Calculated properties

crystal	case	functional	remark	Ir 4f7/2 core-level binding energy relative to EF (calibrated against one experimental peak) [eV]	EB(Ir 4f7/2) − EB(substrate Ir 4f7/2) [eV]	Ir 4f7/2 core-level shift excluding final-state screening, relative to the same line of the substrate [eV]	ΔBE_final(Ir 4f7/2) vs. substrate peak [eV]
bare Ir(111)	Ir atom (bonded to 5 C, and to 3 Ir of the surface) of intact adsorbed (1,3-cyclohexadiene)(methylcyclopentadienyl)iridium, coverage 0.98 per nm²	r2SCAN ΔSCF on r2SCAN+rVV10 geometries	its lab check passed, but had no case like this; partly dissociated, with a bond stretched by over 18%; less sure for a transition metal in a compound	60.88	0.07	-0.46	0.53